{"formula": "amorphous In-Ga-Zn oxide (In:Ga:Zn = 10:1:1)", "case": "O atom (neighbours Zn at 1.99 Å (which has 4 O), Zn at 2.07 Å (5 O), In at 2.13 Å (4 O), In at 2.16 Å (4 O); 2.43 Å from the defect) at an O vacancy (charge 0; the missing O was bonded to 4 In; nearest metals In at 2.0 Å, In at 2.0 Å, In at 2.5 Å, In at 3.0 Å and Zn at 3.4 Å), 1 eV broadening, energy scale calibrated to ZnO's measured peak", "xc": "r2SCAN with a full core hole", "remark": "not checked against measurements; a learned potential made the glass; it may ionize in a larger cell", "peak cross-section of the O K-edge absorption (1st of 3 peaks) [Mb]": 0.95, "peak cross-section of the O K-edge absorption (2nd of 3 peaks) [Mb]": 0.89, "peak cross-section of the O K-edge absorption (3rd of 3 peaks) [Mb]": 0.53}
{"formula": "clean copper (111) surface", "case": "reaction HfCp(NMe2)3 → C11H22HfN3* + H* (by C-H scission; HfCp(NMe2)3 = (cyclopentadienyl)tris(dimethylamido)hafnium) at a full inhibitor layer of ethanol (bound by EtOH → C2H5O* + ½ H2; 4.7 per nm²), in-plane cell area 1.48 nm²", "xc": "r2SCAN+rVV10", "remark": "the inhibitors move aside, over an unknown barrier", "reacting C-H distance at the transition state [Å]": 2.07, "reacting H-Cu distance at the transition state [Å]": 1.75, "reacting C-Cu distance at the transition state [Å]": 3.13}
{"formula": "orthorhombic (oIII, Pca2_1) Hf0.25Zr0.75O2 with 4.69% of its oxygen sites left vacant without charge compensation", "case": "stress-free, one SQS (Zr24Hf8O61), homogeneous switching, polar layers become spacers and spacers become polar", "xc": "r2SCAN meta-GGA", "remark": "not checked against measurements; an electronic state is unsure", "energy of the reversed state relative to the start, with the dopants left in place [meV per formula unit]": 23.0}
{"formula": "SiH3OC(CH3)(CHC(CH3)(O))(ads) on Mo(321)", "xc": "r2SCAN+rVV10//rev-vdW-DF2", "remark": "the same calculation in rev-vdW-DF2 missed its lab check; a lower, chelated state may have been missed; some starts fell apart, so it may be short-lived", "adsorption energy (negative if bound) [eV]": -4.79, "formation energy (against CH4(g), H2O(g), SiH4(g) and H2(g)) [eV]": 1.05}
{"formula": "glassy In2O3", "case": "O atom (of a hydroxyl; neighbours In at 2.31 Å (which has 6 O), In at 2.32 Å (6 O), In at 2.49 Å (6 O); H at 0.970 Å; 0.97 Å from the defect) at interstitial H (charge -1; as a hydroxyl; nearest metals In at 2.6 Å, In at 2.7 Å, In at 2.7 Å, In at 2.8 Å and In at 2.9 Å)", "xc": "HSE06 ΔSCF on r2SCAN geometries", "remark": "a learned potential made the glass; it may ionize in a larger cell; metals trap two of the electrons, and in HSE06 such forms are almost never as stable as charge +1; without the cell's charged background, about 0.2 eV higher per unit of positive charge", "core-level O 1s binding-energy shift (relative to its element's mean in the defect-free film) [eV]": 1.30}
{"formula": "amorphous In-Ga-Zn oxide (In:Ga:Zn = 1:3:6)", "case": "Zn atom (bonded to 4 O at 1.88 to 2.12 Å), defect-free, quenched sample 2", "xc": "r2SCAN meta-GGA", "remark": "such values missed their lab check; a learned potential made the glass; the sign means little, as η is near 1", "quadrupole coupling C_Q of ⁶⁷Zn [MHz]": -27.6, "field-gradient asymmetry η": 0.98}
{"formula": "one Ti atom on free-standing graphene with a single C vacancy whose 3 rim atoms are replaced by N", "xc": "RPBE on r2SCAN+rVV10 geometries", "remark": "the same calculation in r2SCAN+rVV10 missed its lab check", "binding energy (at its deepest site, against the free atom, positive if bound) [eV]": 5.61, "energy relative to the free atom (at the transition state for passing through) [eV]": -3.34, "energy relative to an adatom on the pristine sheet (at its deepest site) [eV]": -4.49, "energy relative to an adatom on the pristine sheet (at the transition state for passing through) [eV]": -2.21}
{"formula": "model native oxide of Cu: Cu2O(100), bridging OH coverage 5.6 per nm²", "case": "bis(ethylcyclopentadienyl)ruthenium adsorbed on a full inhibitor layer of acetylacetone (enol) (bound by Hacac + OH* → C5H7O2* + H2O; 2.8 per nm²), less one molecule per cell,, in-plane cell area 1.43 nm²", "xc": "HSE06-D3(BJ)//r2SCAN+rVV10", "remark": "not checked against measurements", "molecular adsorption energy (negative if bound) [eV]": -1.04}
{"formula": "sphalerite-type ZnS(110) with a 2:1 mix of molecular and dissociated (SH + H) H2S, totaling one molecule per surface Zn", "case": "band of the wag of SH2 bonded to Zn (mixed with the bend of SH bonded to Zn; rock of SH2 bonded to Zn; the higher in wavenumber of 2 such; one mode per cell), 1.2 nm² per periodic cell", "xc": "rev-vdW-DF2", "harmonic wavenumber [cm-1]": 616}
{"formula": "fcc Ir", "sg": "Fm-3m", "case": "migration of the Ag_Ir–V_Ir pair, path: the lowest for long-range travel", "xc": "RPBE", "migration barrier [eV]": 2.53}
{"formula": "adsorbate-free W(110)", "case": "surface W atom (bonded to 10 W, and to S of the adsorbate; level with the adsorbate-free surface's top heavy atom; one of 2 alike) beside reacted BuSH (split into C4H9S (on W) and H (on W)), θ = 0.88 nm⁻²", "xc": "PBEsol ΔSCF on r2SCAN+rVV10 geometries", "remark": "its lab check passed, but had no case like this; other products may be lower", "core-level W 4f7/2 binding energy (from the Fermi level, calibrated to one measured line) [eV]": 31.20, "core-level W 4f7/2 binding-energy shift (relative to the substrate's own line) [eV]": -0.19}
{"formula": "AlCl3 on the fluorinated (111) surface of bixbyite Y2O3 carrying 9.3 F atoms per nm²", "case": "molecular adsorbate, areal density 0.52 nm⁻²", "xc": "r2SCAN+rVV10", "remark": "one of several forms of this termination", "shortest bond from adsorbate Cl to surface Y [Å]": 2.90, "shortest bond from adsorbate Al to surface O [Å]": 1.75, "largest change in Al-Cl bond length on adsorption [Å]": 0.110}
{"formula": "Si(100)(2×1)-Cl, one Cl atop each dimer atom", "case": "etch step (*Ge)2SiCl2 → the surface without it + SiCl2(g) (SiCl2 leaving; once the site has reacted with 1 Cl2; Ge in place of three of the site's Si neighbours), 1.18 nm² slab cell", "xc": "rev-vdW-DF2//r2SCAN+rVV10", "remark": "not checked against measurements; includes the strain of a crowded layer", "reaction energy (to the adsorbed products, before desorption) [eV]": 0.60}
{"formula": "C2SiTi3 MAX phase", "xc": "RPBE + Boltzmann transport", "remark": "the same calculation in r2SCAN missed its lab check", "phonon-limited resistivity at 673 K (along a) [μΩ cm]": 44.1, "phonon-limited resistivity at 673 K (along c) [μΩ cm]": 60.7, "phonon-limited resistivity at 673 K (averaged over directions) [μΩ cm]": 48.5}
{"formula": "m-HfO2", "case": "F-Ti pair (F_O–Ti_Hf), global-minimum configuration found for each charge state", "xc": "r2SCAN meta-GGA", "remark": "the supercell may bias an open shell's anisotropy; not checked against measurements", "slope of the formation energy with tensile biaxial strain in the (001) plane (charge 0) [meV/%]": 38, "slope of the formation energy with tensile strain under uniaxial stress along [100] (charge 0) [meV/%]": -2}
{"formula": "the gas-phase dissociative ionization e⁻ + ZnCl2(PMe3) → ZnCl2 + PMe3⁺ + 2 e⁻", "xc": "PBE0-D3(BJ)//ωB97X-D3(BJ)", "remark": "not checked against measurements", "thermochemical threshold energy at 0 K [eV]": 8.71}